Calculated properties

DFT (PBEsol) run on VScB2 (No. 11), (010) surface plane, 6.1 Å thick film finished: work function Φ = 3.7 eV
DFT (PBE) run on spinel MgRh2O4 (Fd-3m), neutral Rh vacancy, 28-atom cell finished: average outward displacement of the defect's nearest neighbors = 0.181 Å, maximum host-atom displacement = 0.245 Å
revPBE run on Fe2YSi2 (No. 139) (remark: doubtful: it includes the strain energy of another functional's geometry) finished: formation energy per atom = -0.6 eV atom⁻¹
PBE+D3(BJ) run on GaCuIBr3 (No. 8) finished: formation energy per atom = -0.7 eV atom⁻¹
DFT-LDA run on WTiNaO4 (No. 156), 2D sheet, layer count 1 (remark: doubtful: it includes the strain energy of another functional's geometry) finished: formation energy per atom = -2.5 eV atom⁻¹
DFT (PBE) run on Sn2CdAu (No. 164), (10-10) surface plane, 3.9 Å thick film (remark: doubtful: it includes the strain energy of another functional's geometry) finished: specific surface energy = 0.4 J m-2
PBE+D3(BJ) run on Ga2TeSe (No. 187), neutral selenium vacancy (V_{Se}), relative to the pure elements, supercell of 32 atoms (remark: doubtful) finished: defect formation enthalpy ΔHf = 3.1 eV
AM05 run on NiPdGeSi (No. 11) finished: computed VBM–CBM gap = 0.0 eV
r2SCAN+D3(BJ) run on Ta5ZrC6 (No. 164), neutral tantalum vacancy (V_{Ta}) (site 1 of 3), periodic cell with 48 atoms finished: near-Fermi-level density of states (DOS, window half-width ≈ 0.4 eV) = 0.246 states/eV per atom
BLYP run on Mo2TaTi (No. 225), hafnium atom occupying a titanium lattice site (Hf_{Ti}), sublattice concentration 1/8 finished: near-Fermi-level density of states (DOS, window half-width ≈ 0.4 eV) = 1.054 states/eV per atom
rigid-ion Morse (force field) run on Mg2SnO4 (Pbam), (010) surface, 4.9 Å film finished: specific surface energy = 1.2 J m-2
HSE06 hybrid DFT run on CdAs, (010)-oriented film, roughly 8 Å in thickness, outermost As sites occupied by Bi finished: computed VBM–CBM gap = 0.7 eV